{"formula": "magnesium tantalum nitride MgTa2N3", "sg": "P63/mcm", "xc": "r2SCAN with spin-orbit coupling", "energy separation between the Fermi level and the nearest Weyl or Dirac point (r2SCAN) [eV]": 0.02, "k-space separation of the Weyl nodes closest to the Fermi level (r2SCAN) [Å⁻¹]": 0.00}